Relaxed structures from a DFT study of Sn on W's site beside an adatom of H in free-standing monolayer 2H-WS2

They can include metastable forms and reference structures, such as a clean host or a free molecule. Learned potentials proposed many of the starting structures, and made any amorphous part.

A slab (HS72SnW35, charge +1, net moment 2 μB), relaxed in HSE06:
109
Lattice="18.9535 0 0 -9.4768 16.4142 0 0 0 19" pbc="T T F"
S -0.069 2.127 7.234
S -7.668 15.29 7.232
S 6.353 1.826 7.414
S 3.214 1.855 7.352
S 1.599 4.649 7.383
S 4.758 4.589 7.414
S 7.907 4.565 7.442
S -1.624 4.666 7.411
S -0.002 7.336 7.438
S 3.166 7.326 7.437
S -6.247 12.674 7.41
S -3.124 12.744 7.438
S -4.65 15.473 7.383
S -1.549 15.492 7.437
S 9.486 1.823 7.451
S 12.62 1.819 7.478
S 15.757 1.801 7.496
S 11.052 4.558 7.463
S 14.192 4.563 7.463
S -3.173 7.318 7.455
S 6.322 7.303 7.451
S 9.474 7.291 7.463
S 12.629 7.291 7.462
S -4.725 10.007 7.455
S -1.572 10.035 7.452
S 1.582 10.044 7.458
S 4.731 10.03 7.471
S 7.886 10.019 7.476
S 11.049 10.008 7.462
S 6.28 12.742 7.494
S 9.439 12.745 7.494
S 0.013 12.762 7.458
S 3.155 12.764 7.49
S 1.576 15.497 7.472
S 4.699 15.482 7.496
S 7.847 15.474 7.672
Sn 0.353 0.202 8.652
W 3.258 0.009 8.897
W 4.758 2.747 8.95
W 1.637 2.817 8.898
W 9.471 0.001 9.016
W 7.901 2.738 8.997
W 11.044 2.737 9.026
W 14.188 2.75 9.035
W -1.63 2.869 8.96
W -3.178 5.503 9.014
W -0.002 5.505 8.977
W 3.166 5.495 8.976
W 6.322 5.473 8.997
W 9.472 5.468 9.017
W 12.625 5.476 9.025
W -1.581 8.22 9.012
W 1.582 8.218 9.007
W 4.737 8.201 9.015
W 7.892 8.195 9.025
W 11.055 8.195 9.024
W 14.21 8.204 9.023
W -6.3 10.91 9.013
W -3.149 10.934 9.012
W 0 10.943 9.02
W 3.15 10.933 9.035
W 6.299 10.916 9.047
W 9.476 10.912 9.033
W -7.807 13.568 8.958
W -4.71 13.659 8.976
W -1.569 13.675 9.007
W 1.566 13.675 9.036
W -3.135 16.408 8.976
W 3.127 16.411 9.049
W 7.814 13.558 9.108
W 4.713 13.664 9.071
W 6.172 16.402 9.11
S -0.04 1.903 10.443
S -7.847 15.426 10.443
S 3.163 1.825 10.469
S 6.309 1.825 10.533
S 1.589 4.566 10.518
S 4.735 4.55 10.533
S -4.727 15.507 10.518
S 9.457 1.827 10.575
S 12.61 1.838 10.598
S 15.798 1.877 10.576
S -1.58 4.622 10.559
S 7.887 4.553 10.564
S 11.043 4.562 10.583
S 14.203 4.578 10.586
S -3.16 7.311 10.58
S 0.005 7.302 10.56
S 3.155 7.287 10.563
S 6.311 7.277 10.574
S 9.472 7.283 10.582
S 12.632 7.293 10.587
S -4.725 10.022 10.58
S -1.578 10.031 10.579
S 1.569 10.021 10.584
S 4.718 9.997 10.594
S 7.897 10.001 10.596
S 11.066 10.011 10.585
S -6.264 12.734 10.559
S 3.122 12.745 10.607
S 9.524 12.743 10.574
S -3.151 12.767 10.559
S -0.014 12.762 10.584
S -1.589 15.503 10.563
S 1.54 15.501 10.595
S 6.25 12.685 10.655
S 7.776 15.431 10.69
S 4.635 15.484 10.657
H 7.076 15.026 11.768

A slab (HS72SnW35, charge +1, net moment 2 μB), relaxed in HSE06:
109
Lattice="18.9535 0 0 -9.4768 16.4142 0 0 0 19" pbc="T T F"
S -7.577 15.404 7.666
S 7.579 15.405 7.668
S -6.245 12.701 7.84
S 6.246 12.701 7.84
S 9.477 12.697 7.8
S 6.331 1.841 7.935
S 9.477 1.83 7.934
S 12.623 1.841 7.935
S 4.741 4.571 7.948
S 7.898 4.56 7.933
S 11.055 4.561 7.933
S 14.213 4.571 7.948
S -3.153 7.298 7.941
S 3.153 7.298 7.941
S 6.311 7.283 7.918
S 9.477 7.279 7.907
S 12.643 7.283 7.918
S -4.712 10.006 7.902
S -1.568 10.019 7.928
S 1.568 10.019 7.928
S 4.713 10.007 7.902
S 7.88 9.994 7.873
S 11.074 9.994 7.873
S -3.12 12.746 7.904
S 3.121 12.746 7.904
S 0 12.757 7.922
S -4.619 15.489 7.875
S -1.552 15.502 7.925
S 1.552 15.502 7.925
S 4.62 15.489 7.875
S 3.151 1.873 7.97
S 15.802 1.873 7.97
S -1.576 4.594 7.98
S 1.576 4.594 7.98
S 0 7.292 7.967
S 0 1.894 8.143
Sn 9.478 16.006 9.033
W 7.86 13.589 9.344
W 11.094 13.589 9.344
W -6.301 10.924 9.437
W 6.302 10.924 9.437
W 9.477 10.918 9.405
W -4.71 13.663 9.439
W 4.71 13.663 9.439
W -6.178 16.393 9.42
W 6.178 16.393 9.42
W 6.355 0 9.483
W 9.477 0.004 9.494
W 12.599 0 9.483
W 4.761 2.749 9.508
W 7.906 2.741 9.496
W 11.047 2.741 9.496
W 14.192 2.749 9.508
W -3.174 5.499 9.52
W 3.174 5.499 9.52
W 6.325 5.479 9.495
W 9.477 5.476 9.485
W 12.629 5.479 9.495
W -1.583 8.218 9.508
W 1.583 8.218 9.508
W 4.743 8.21 9.482
W 7.898 8.2 9.46
W 11.056 8.2 9.46
W 14.211 8.21 9.482
W -3.151 10.934 9.474
W 0 10.942 9.49
W 3.152 10.934 9.474
W -1.568 13.673 9.481
W 1.568 13.673 9.481
W -1.639 2.857 9.601
W 1.639 2.856 9.602
W 0 5.497 9.555
S 9.477 12.765 10.918
S -7.824 15.501 10.883
S 7.825 15.503 10.882
S 6.332 7.311 11.041
S 9.477 7.308 11.029
S 12.622 7.311 11.041
S -4.748 10.04 11.028
S 4.748 10.04 11.028
S 7.906 10.04 10.993
S 11.048 10.04 10.993
S -6.326 12.758 10.974
S -3.16 12.759 11.026
S 0 12.764 11.048
S 3.16 12.759 11.026
S 6.326 12.759 10.974
S -4.689 15.469 11.023
S 4.689 15.469 11.023
S 3.203 1.785 11.053
S 6.34 1.823 11.057
S 9.477 1.827 11.059
S 12.614 1.823 11.057
S 15.75 1.785 11.053
S 4.765 4.573 11.069
S 7.906 4.569 11.052
S 11.047 4.569 11.052
S 14.189 4.573 11.069
S -1.626 4.667 11.137
S 1.627 4.667 11.137
S -3.18 7.33 11.065
S 0 7.34 11.083
S 3.18 7.33 11.065
S -1.584 10.046 11.054
S 1.584 10.046 11.054
S -1.566 15.493 11.05
S 1.566 15.493 11.05
H -0.001 0.834 11.284
S -0.001 2.186 11.334

A slab (HS72SnW35, charge +1), relaxed in HSE06:
109
Lattice="18.9535 0 0 -9.4768 16.4142 0 0 0 19" pbc="T T F"
S -0.088 2.165 7.224
S -7.648 15.256 7.223
S 6.359 1.823 7.442
S 3.224 1.861 7.354
S 4.758 4.595 7.442
S -1.631 4.684 7.433
S 1.599 4.663 7.401
S -6.237 12.66 7.433
S -4.64 15.467 7.401
S 9.486 1.822 7.487
S 12.62 1.82 7.517
S 15.748 1.79 7.531
S 7.909 4.566 7.478
S 11.052 4.557 7.502
S 14.191 4.568 7.5
S -3.172 7.324 7.493
S -0.002 7.344 7.471
S 3.166 7.332 7.471
S 6.321 7.303 7.487
S 9.473 7.291 7.502
S 12.631 7.291 7.502
S -4.72 10.005 7.492
S -1.567 10.038 7.489
S 1.584 10.046 7.496
S 4.732 10.031 7.51
S 7.886 10.018 7.516
S 11.053 10.004 7.499
S -3.118 12.74 7.471
S 6.274 12.743 7.521
S 9.425 12.74 7.528
S 0.015 12.763 7.496
S 3.157 12.765 7.531
S -1.544 15.49 7.471
S 1.577 15.496 7.511
S 4.696 15.475 7.521
S 7.834 15.465 7.677
Sn 0.349 0.201 8.558
W 3.255 0.012 8.894
W 1.638 2.813 8.895
W 4.756 2.746 8.969
W 7.9 2.737 9.03
W -1.632 2.881 8.977
W -3.177 5.508 9.048
W -0.005 5.508 9.002
W 3.163 5.497 9.005
W 6.32 5.472 9.03
W -1.58 8.224 9.05
W 1.583 8.219 9.043
W -6.295 10.909 9.048
W -3.145 10.933 9.05
W -7.801 13.56 8.976
W -4.71 13.656 9.002
W -1.568 13.675 9.043
W -3.135 16.405 9.004
W 9.471 0.002 9.053
W 11.041 2.735 9.064
W 14.194 2.752 9.068
W 9.471 5.468 9.055
W 12.625 5.476 9.064
W 4.737 8.201 9.053
W 7.889 8.193 9.063
W 11.055 8.194 9.063
W 14.213 8.206 9.062
W 0.003 10.945 9.06
W 3.15 10.932 9.075
W 6.298 10.924 9.085
W 9.48 10.915 9.067
W 7.799 13.548 9.139
W 1.566 13.676 9.075
W 4.722 13.668 9.109
W 3.133 16.406 9.086
W 6.156 16.391 9.14
S -0.057 1.861 10.406
S -7.896 15.436 10.406
S 3.152 1.819 10.474
S 1.584 4.549 10.534
S -4.746 15.511 10.534
S 6.3 1.823 10.559
S 9.453 1.827 10.612
S 12.614 1.839 10.631
S 15.803 1.867 10.6
S 4.729 4.544 10.56
S -1.578 4.623 10.589
S 7.883 4.551 10.6
S 11.042 4.56 10.621
S 14.206 4.58 10.622
S -3.157 7.312 10.618
S 0.006 7.298 10.594
S 3.154 7.282 10.598
S 6.309 7.273 10.611
S 9.47 7.282 10.62
S 12.633 7.293 10.626
S -4.723 10.024 10.618
S -1.575 10.034 10.619
S 1.57 10.02 10.624
S 4.72 9.998 10.632
S 7.899 10.004 10.63
S 11.069 10.012 10.621
S -6.264 12.737 10.588
S 3.127 12.747 10.644
S 9.519 12.749 10.599
S -3.154 12.77 10.593
S -0.014 12.764 10.624
S -1.593 15.504 10.598
S 1.542 15.502 10.633
S 6.252 12.691 10.7
S 7.792 15.44 10.705
S 4.64 15.481 10.701
H 7.08 15.029 11.777

A slab (HS72SnW35, charge +1), relaxed in HSE06:
109
Lattice="18.9535 0 0 -9.4768 16.4142 0 0 0 19" pbc="T T F"
S -0.07 2.129 7.233
S -7.667 15.288 7.232
S 6.353 1.826 7.417
S 3.214 1.855 7.353
S 4.758 4.589 7.417
S 7.908 4.565 7.446
S -1.624 4.667 7.413
S 1.599 4.65 7.385
S -0.002 7.337 7.441
S 3.166 7.326 7.44
S -6.246 12.673 7.412
S -3.123 12.744 7.441
S -4.65 15.473 7.385
S -1.549 15.492 7.44
S 9.486 1.823 7.455
S 12.62 1.82 7.481
S 15.756 1.801 7.499
S 11.052 4.558 7.467
S 14.192 4.564 7.466
S -3.172 7.318 7.458
S 6.322 7.303 7.454
S 9.474 7.291 7.466
S 12.63 7.291 7.466
S -4.725 10.007 7.458
S -1.571 10.035 7.455
S 1.583 10.044 7.462
S 4.732 10.03 7.474
S 7.886 10.019 7.48
S 11.049 10.008 7.466
S 6.281 12.742 7.497
S 9.438 12.744 7.498
S 0.013 12.762 7.462
S 3.156 12.764 7.493
S 1.576 15.497 7.475
S 4.699 15.482 7.498
S 7.846 15.473 7.67
Sn 0.35 0.201 8.647
W 3.258 0.009 8.898
W 1.637 2.816 8.898
W 9.471 0.001 9.019
W 4.758 2.747 8.952
W 7.901 2.738 9
W 11.044 2.737 9.029
W 14.189 2.75 9.038
W -1.629 2.869 8.961
W -3.178 5.503 9.017
W -0.002 5.506 8.979
W 3.166 5.495 8.979
W 6.322 5.473 9
W 9.472 5.468 9.02
W 12.625 5.476 9.028
W -1.581 8.22 9.015
W 1.582 8.218 9.01
W 4.737 8.201 9.019
W 7.892 8.195 9.029
W 11.055 8.195 9.028
W 14.211 8.204 9.026
W -6.3 10.91 9.016
W -3.148 10.935 9.015
W 0.001 10.943 9.024
W 3.15 10.933 9.039
W 9.477 10.912 9.037
W -7.806 13.568 8.961
W -4.709 13.659 8.979
W -1.569 13.675 9.01
W 1.567 13.675 9.039
W -3.135 16.408 8.979
W 6.299 10.916 9.051
W 7.813 13.557 9.112
W 4.715 13.664 9.075
W 3.127 16.411 9.052
W 6.171 16.402 9.113
S -0.041 1.901 10.442
S -7.85 15.427 10.442
S 3.161 1.825 10.471
S 6.308 1.825 10.536
S 4.735 4.55 10.536
S 1.589 4.565 10.52
S -4.729 15.507 10.52
S 9.457 1.827 10.578
S 12.61 1.838 10.601
S 15.799 1.877 10.578
S -1.58 4.622 10.562
S 7.887 4.553 10.568
S 11.043 4.562 10.586
S 14.203 4.578 10.589
S -3.159 7.311 10.584
S 0.005 7.302 10.563
S 3.155 7.286 10.566
S 6.311 7.276 10.578
S 9.472 7.282 10.586
S 12.632 7.293 10.591
S -4.725 10.022 10.583
S -1.578 10.032 10.582
S 1.569 10.021 10.587
S 4.718 9.997 10.598
S 7.897 10.001 10.6
S 11.067 10.011 10.589
S -6.264 12.734 10.562
S 3.123 12.745 10.61
S 9.525 12.743 10.577
S -3.151 12.767 10.563
S -0.014 12.762 10.588
S -1.589 15.503 10.566
S 1.54 15.501 10.599
S 6.251 12.685 10.66
S 7.778 15.433 10.693
S 4.635 15.484 10.66
H 7.074 15.027 11.768

A slab (HS72SnW35, net moment 1 μB), relaxed in HSE06:
109
Lattice="18.9535 0 0 -9.4768 16.4142 0 0 0 19" pbc="T T F"
S -0.075 2.094 7.257
S -7.651 15.294 7.261
S 6.35 1.824 7.43
S 3.205 1.853 7.377
S -1.625 4.643 7.431
S 1.592 4.64 7.401
S 4.753 4.586 7.433
S -6.237 12.673 7.425
S -4.64 15.47 7.399
S 9.481 1.824 7.465
S 12.607 1.82 7.488
S 15.722 1.823 7.489
S 7.903 4.568 7.458
S 11.048 4.563 7.476
S 14.19 4.575 7.479
S -3.169 7.315 7.469
S -0.004 7.326 7.457
S 3.163 7.322 7.454
S 6.32 7.306 7.466
S 9.472 7.298 7.478
S 12.629 7.297 7.478
S -4.721 10.006 7.47
S -1.569 10.031 7.467
S 1.583 10.04 7.472
S 4.732 10.033 7.484
S 7.888 10.028 7.49
S 11.05 10.016 7.477
S -3.118 12.74 7.452
S 0.014 12.758 7.471
S 3.155 12.767 7.499
S 6.28 12.751 7.5
S 9.444 12.76 7.508
S -1.546 15.49 7.45
S 1.572 15.494 7.478
S 4.701 15.493 7.502
S 7.854 15.497 7.674
Sn 0.341 0.19 8.688
W 3.273 0.001 8.919
W 1.629 2.815 8.92
W 9.473 -0.002 9.027
W 4.756 2.743 8.967
W 7.898 2.739 9.011
W 11.037 2.742 9.037
W 14.178 2.753 9.043
W 17.283 2.828 8.975
W -3.171 5.506 9.028
W -0.004 5.493 8.994
W 3.16 5.491 8.994
W 6.319 5.477 9.012
W 9.469 5.472 9.031
W 12.619 5.481 9.038
W -1.582 8.216 9.028
W 1.58 8.215 9.022
W 4.735 8.204 9.03
W 7.891 8.203 9.039
W 11.054 8.203 9.039
W 14.215 8.203 9.037
W -6.294 10.91 9.028
W -3.144 10.932 9.027
W 0.003 10.939 9.034
W 3.149 10.937 9.047
W 9.477 10.924 9.046
W -7.792 13.57 8.974
W -4.699 13.655 8.992
W -1.565 13.672 9.021
W 1.567 13.676 9.045
W -3.128 16.405 8.992
W 15.658 0.036 9.104
W 6.3 10.926 9.058
W 7.809 13.58 9.11
W 4.714 13.671 9.076
W 3.12 16.406 9.054
S 3.16 1.826 10.486
S 6.309 1.824 10.549
S -0.042 1.864 10.461
S 4.733 4.55 10.548
S 1.582 4.56 10.538
S -7.814 15.419 10.463
S -4.712 15.501 10.538
S 9.456 1.827 10.585
S 12.601 1.834 10.604
S 15.767 1.893 10.592
S -1.583 4.597 10.57
S 7.885 4.556 10.577
S 11.04 4.565 10.595
S 14.199 4.584 10.594
S -3.157 7.308 10.597
S 0.003 7.294 10.573
S 3.154 7.286 10.577
S 6.31 7.282 10.588
S 9.47 7.289 10.594
S 12.63 7.297 10.599
S -4.721 10.02 10.594
S -1.574 10.029 10.593
S 1.572 10.021 10.597
S 4.72 10.005 10.605
S 7.897 10.013 10.607
S 11.065 10.019 10.598
S -6.254 12.73 10.575
S -3.143 12.763 10.575
S -0.009 12.759 10.596
S 3.127 12.752 10.615
S 9.52 12.763 10.581
S -1.582 15.5 10.577
S 1.543 15.499 10.606
S 6.252 12.702 10.66
S 4.647 15.498 10.651
S 7.774 15.467 10.681
H 7.062 15.038 11.743

A slab (HS72SnW35, net moment 1 μB), relaxed in HSE06:
109
Lattice="18.9535 0 0 -9.4768 16.4142 0 0 0 19" pbc="T T F"
S -7.604 15.427 7.69
S 7.577 15.392 7.698
S 9.479 12.709 7.824
S 6.343 1.836 7.943
S 9.482 1.828 7.943
S 12.628 1.836 7.945
S 7.905 4.562 7.938
S 11.062 4.56 7.942
S 3.152 7.302 7.941
S 6.315 7.289 7.924
S 9.482 7.283 7.917
S 12.646 7.285 7.929
S -4.715 10.012 7.916
S -1.573 10.02 7.938
S 1.563 10.02 7.935
S 4.709 10.007 7.909
S 7.88 10 7.885
S 11.074 10.002 7.889
S -6.251 12.714 7.857
S 3.114 12.744 7.913
S 6.238 12.697 7.853
S -3.13 12.754 7.92
S -0.006 12.756 7.932
S -4.641 15.502 7.893
S -1.557 15.5 7.934
S 1.548 15.499 7.935
S 4.613 15.481 7.887
S 3.186 1.893 7.959
S 15.812 1.861 7.981
S -1.569 4.589 7.982
S 1.583 4.585 7.978
S 4.748 4.582 7.951
S 14.219 4.565 7.958
S -3.151 7.296 7.951
S 0.001 7.29 7.971
S 0.015 1.879 8.134
Sn 9.475 16.031 9.072
W 3.283 0.033 9.434
W 6.296 10.921 9.447
W 9.474 10.924 9.42
W 7.845 13.582 9.365
W 11.096 13.6 9.366
W 6.171 16.379 9.434
W 9.473 0.001 9.503
W 7.914 2.744 9.501
W 11.054 2.739 9.504
W 14.201 2.743 9.516
W 4.773 2.758 9.508
W -3.165 5.493 9.527
W 3.171 5.507 9.518
W 6.333 5.484 9.498
W 9.482 5.477 9.492
W 12.635 5.478 9.503
W -4.74 8.211 9.493
W -1.581 8.217 9.514
W 1.584 8.217 9.511
W 4.739 8.21 9.487
W 7.9 8.205 9.468
W 11.06 8.203 9.471
W -6.303 10.933 9.452
W -3.153 10.937 9.486
W -0.004 10.94 9.499
W 3.147 10.932 9.482
W -4.719 13.672 9.454
W -1.571 13.675 9.492
W 1.563 13.67 9.491
W 4.7 13.656 9.451
W -3.123 16.407 9.493
W 3.118 16.409 9.493
W -1.62 2.848 9.598
W 1.675 2.825 9.587
W 0.007 5.491 9.554
S 9.477 12.768 10.934
S -7.857 15.526 10.9
S 7.796 15.477 10.902
S 6.332 7.312 11.044
S 9.479 7.309 11.036
S 12.626 7.309 11.05
S -4.748 10.041 11.038
S 4.741 10.035 11.035
S 7.903 10.04 11.003
S 11.048 10.043 11.004
S 6.312 12.748 10.99
S -6.327 12.769 10.992
S -3.165 12.765 11.036
S 3.151 12.753 11.036
S -4.708 15.487 11.031
S 4.678 15.463 11.036
S 3.237 1.81 11.062
S 6.348 1.824 11.059
S 9.48 1.827 11.064
S 12.62 1.819 11.065
S 15.767 1.78 11.056
S 1.633 4.647 11.127
S 4.767 4.584 11.066
S 7.91 4.571 11.057
S 11.053 4.569 11.058
S 14.198 4.568 11.075
S -1.611 4.654 11.137
S -3.175 7.325 11.071
S 0.004 7.331 11.085
S 3.177 7.327 11.069
S -1.585 10.043 11.063
S 1.58 10.042 11.06
S -0.005 12.762 11.058
S -1.57 15.493 11.062
S 1.561 15.49 11.059
H -0.008 0.797 11.284
S 0.032 2.152 11.31

A slab (HS72SnW35, charge -1), relaxed in r2SCAN+rVV10:
109
Lattice="19.0199 0 0 -9.5099 16.4717 0 0 0 19" pbc="T T F"
S -0.067 2.111 7.274
S -7.715 15.357 7.275
S 3.2 1.847 7.391
S 6.364 1.826 7.436
S 4.764 4.597 7.436
S -1.628 4.668 7.435
S 1.596 4.667 7.403
S -6.281 12.726 7.435
S -4.67 15.519 7.403
S 9.515 1.825 7.469
S 12.661 1.822 7.492
S 15.794 1.82 7.495
S 7.929 4.577 7.462
S 11.09 4.573 7.481
S 14.246 4.584 7.484
S -3.181 7.343 7.473
S 6.339 7.326 7.469
S 9.506 7.316 7.481
S 12.675 7.317 7.483
S -0.005 7.359 7.459
S 3.172 7.351 7.456
S -4.74 10.044 7.473
S 11.094 10.044 7.484
S -1.577 10.069 7.471
S 1.586 10.078 7.474
S 4.746 10.068 7.482
S 7.909 10.052 7.492
S -3.139 12.786 7.459
S 0.012 12.804 7.474
S 3.169 12.81 7.5
S 6.316 12.796 7.502
S 9.474 12.766 7.496
S -1.557 15.542 7.456
S 1.583 15.546 7.482
S 4.73 15.541 7.502
S 7.908 15.547 7.676
Sn 0.334 0.192 8.726
W 1.627 2.844 8.935
W -6.232 16.457 8.935
W 4.763 2.749 8.976
W 7.924 2.742 9.018
W 11.08 2.744 9.044
W 17.35 2.853 8.985
W -3.18 5.528 9.037
W -0.004 5.524 9.003
W 3.169 5.516 9.001
W 6.337 5.49 9.018
W 9.503 5.485 9.038
W 12.668 5.493 9.046
W -4.755 8.235 9.046
W -1.588 8.249 9.036
W 1.585 8.249 9.029
W 4.75 8.234 9.035
W 7.917 8.222 9.044
W 11.092 8.222 9.046
W -6.312 10.952 9.037
W -3.159 10.97 9.036
W 0.001 10.981 9.041
W 11.146 13.597 8.986
W -4.727 13.705 9.003
W -1.573 13.718 9.029
W -3.148 16.457 9.001
W -0.003 16.466 9.035
W 15.73 0.019 9.107
W 14.239 2.755 9.051
W 3.161 10.973 9.051
W 6.315 10.963 9.06
W 9.506 10.952 9.051
W 7.882 13.611 9.108
W 1.575 13.721 9.051
W 4.737 13.715 9.079
W 3.142 16.457 9.06
S 3.162 1.825 10.498
S -0.035 1.912 10.485
S -7.871 15.485 10.486
S 6.325 1.826 10.559
S 9.49 1.828 10.596
S 12.654 1.835 10.615
S 15.836 1.884 10.602
S -1.588 4.625 10.586
S 1.589 4.594 10.556
S 4.745 4.563 10.559
S 7.91 4.566 10.587
S 11.081 4.574 10.606
S 14.254 4.594 10.607
S -3.169 7.337 10.609
S 0.002 7.329 10.587
S 3.164 7.317 10.588
S 6.329 7.303 10.596
S 9.503 7.308 10.606
S 12.676 7.317 10.611
S 4.736 10.041 10.615
S 7.916 10.039 10.615
S 11.106 10.046 10.607
S -4.74 10.057 10.609
S -1.581 10.067 10.606
S 1.577 10.06 10.608
S -6.298 12.782 10.586
S -3.161 12.808 10.587
S -0.009 12.806 10.608
S 3.144 12.796 10.623
S 9.55 12.771 10.602
S -4.736 15.549 10.557
S -1.59 15.552 10.588
S 1.555 15.551 10.615
S 6.292 12.749 10.66
S 4.678 15.545 10.66
S 7.836 15.504 10.69
H 7.081 15.068 11.726

A slab (HS72SnW35, charge -1), relaxed in r2SCAN+rVV10:
109
Lattice="19.0199 0 0 -9.5099 16.4717 0 0 0 19" pbc="T T F"
S -7.634 15.469 7.701
S 7.634 15.47 7.701
S -6.264 12.755 7.846
S 6.265 12.755 7.846
S 9.51 12.774 7.827
S 6.356 1.84 7.933
S 9.51 1.833 7.931
S 12.664 1.84 7.933
S 4.757 4.592 7.943
S 7.926 4.578 7.927
S 11.095 4.578 7.927
S 14.264 4.592 7.942
S -3.16 7.323 7.932
S 3.16 7.323 7.932
S 6.333 7.315 7.915
S 9.51 7.313 7.906
S 12.688 7.315 7.915
S -4.727 10.046 7.902
S 4.728 10.046 7.902
S 7.909 10.044 7.877
S 11.111 10.044 7.877
S -1.573 10.054 7.924
S 1.573 10.054 7.924
S -3.133 12.795 7.906
S 0 12.8 7.92
S 3.133 12.795 7.906
S -4.653 15.55 7.883
S 4.653 15.55 7.882
S -1.559 15.553 7.922
S 1.56 15.553 7.922
S 3.182 1.888 7.953
S 15.838 1.888 7.952
S -1.579 4.592 7.967
S 1.579 4.592 7.967
S 0 7.312 7.958
S 0 1.856 8.13
Sn 9.511 16.089 9.114
W 3.304 0.02 9.433
W 15.717 0.02 9.432
W -6.318 10.968 9.444
W 6.319 10.968 9.444
W 9.51 10.97 9.416
W -7.863 13.642 9.371
W 7.864 13.642 9.371
W -4.725 13.712 9.448
W 4.725 13.712 9.448
W 9.51 -0.002 9.494
W 4.778 2.76 9.504
W 7.935 2.752 9.494
W 11.086 2.752 9.494
W 14.243 2.76 9.504
W -3.172 5.519 9.513
W 0 5.505 9.543
W 3.173 5.519 9.513
W 6.348 5.501 9.492
W 9.51 5.497 9.483
W 12.673 5.501 9.492
W -4.753 8.239 9.481
W -1.586 8.244 9.504
W 1.587 8.244 9.504
W 4.753 8.239 9.481
W 7.924 8.237 9.462
W 11.097 8.237 9.462
W -3.158 10.973 9.476
W 0 10.978 9.49
W 3.159 10.973 9.476
W -1.571 13.72 9.484
W 1.572 13.72 9.484
W -3.132 16.461 9.486
W 3.132 16.461 9.486
W 1.661 2.827 9.58
W 17.36 2.827 9.579
S 9.51 12.82 10.936
S -7.844 15.546 10.92
S 7.844 15.547 10.918
S 6.351 7.338 11.042
S 9.51 7.337 11.031
S 12.67 7.338 11.042
S -4.757 10.072 11.033
S 4.758 10.072 11.033
S 7.932 10.08 11.001
S 11.089 10.08 11.001
S -6.331 12.8 10.997
S -3.165 12.804 11.034
S 3.166 12.804 11.033
S 6.331 12.8 10.996
S -4.712 15.533 11.033
S 4.713 15.533 11.032
S 3.23 1.811 11.061
S 6.365 1.828 11.057
S 9.51 1.833 11.058
S 12.656 1.828 11.057
S 15.791 1.811 11.061
S 4.776 4.594 11.065
S 7.933 4.587 11.053
S 11.088 4.587 11.053
S 14.245 4.594 11.065
S -1.624 4.654 11.123
S 1.625 4.654 11.123
S -3.183 7.349 11.065
S 3.184 7.349 11.065
S 0 7.351 11.079
S -1.586 10.076 11.057
S 1.587 10.076 11.057
S 0 12.805 11.054
S -1.571 15.545 11.058
S 1.571 15.545 11.058
H 0.007 0.771 11.288
S 0 2.131 11.299

A slab (HS72SnW35, charge -1), relaxed in HSE06:
109
Lattice="18.9535 0 0 -9.4768 16.4142 0 0 0 19" pbc="T T F"
S -0.063 2.104 7.282
S -7.684 15.307 7.281
S 3.194 1.843 7.396
S 6.345 1.821 7.441
S 4.75 4.583 7.441
S -1.621 4.651 7.439
S 1.592 4.651 7.408
S -6.259 12.685 7.439
S -4.652 15.467 7.408
S 9.483 1.821 7.473
S 12.617 1.818 7.495
S 15.737 1.818 7.498
S 7.903 4.563 7.466
S 11.052 4.559 7.484
S 14.197 4.572 7.487
S -3.168 7.32 7.477
S -0.004 7.334 7.463
S 3.163 7.327 7.46
S 6.319 7.302 7.473
S 9.474 7.292 7.484
S 12.633 7.294 7.487
S -4.722 10.011 7.477
S -1.571 10.036 7.475
S 1.582 10.044 7.478
S 4.73 10.033 7.485
S 7.883 10.017 7.495
S 11.058 10.009 7.488
S -3.127 12.744 7.463
S 9.443 12.719 7.498
S 0.013 12.761 7.478
S 3.16 12.767 7.502
S 6.295 12.751 7.505
S -1.55 15.489 7.46
S 1.578 15.494 7.485
S 4.714 15.49 7.505
S 7.878 15.491 7.669
Sn 0.322 0.183 8.723
W 1.626 2.833 8.935
W -6.209 16.405 8.935
W 4.749 2.742 8.976
W 7.898 2.734 9.018
W 11.042 2.737 9.043
W 14.188 2.749 9.05
W 17.29 2.842 8.984
W -3.168 5.511 9.036
W -0.002 5.504 9.002
W 3.16 5.498 9.001
W 6.317 5.472 9.018
W 9.471 5.468 9.037
W 12.625 5.477 9.045
W -4.737 8.208 9.045
W -1.581 8.222 9.035
W 1.581 8.221 9.028
W 4.735 8.207 9.034
W 7.891 8.194 9.044
W 11.055 8.195 9.045
W -6.289 10.915 9.036
W -3.147 10.934 9.035
W 0.003 10.944 9.04
W 3.152 10.937 9.05
W 9.475 10.913 9.05
W 11.106 13.553 8.984
W -4.71 13.66 9.003
W -1.567 13.672 9.028
W 1.571 13.675 9.05
W -3.135 16.401 9.001
W -0.002 16.411 9.034
W 15.677 0.023 9.104
W 6.294 10.925 9.058
W 7.859 13.564 9.104
W 4.723 13.669 9.076
W 3.131 16.402 9.058
S 3.155 1.821 10.493
S -0.031 1.901 10.477
S -7.845 15.437 10.478
S 6.306 1.821 10.555
S 9.459 1.823 10.591
S 12.61 1.83 10.608
S 15.781 1.882 10.595
S 4.73 4.55 10.555
S -1.581 4.608 10.58
S 1.585 4.578 10.551
S 7.884 4.552 10.582
S 11.044 4.56 10.601
S 14.206 4.58 10.601
S -3.156 7.313 10.604
S 0.004 7.303 10.582
S 3.155 7.293 10.583
S 6.308 7.279 10.591
S 9.471 7.284 10.601
S 12.634 7.294 10.605
S -4.721 10.024 10.604
S -1.574 10.034 10.6
S 1.573 10.026 10.602
S 4.72 10.008 10.609
S 7.89 10.005 10.609
S 11.07 10.012 10.601
S -6.277 12.741 10.58
S 9.52 12.726 10.595
S -3.15 12.765 10.582
S -0.007 12.762 10.602
S 3.136 12.753 10.617
S -4.719 15.497 10.552
S -1.583 15.499 10.583
S 1.551 15.498 10.609
S 6.272 12.706 10.652
S 4.664 15.492 10.652
S 7.807 15.45 10.678
H 7.064 15.021 11.719
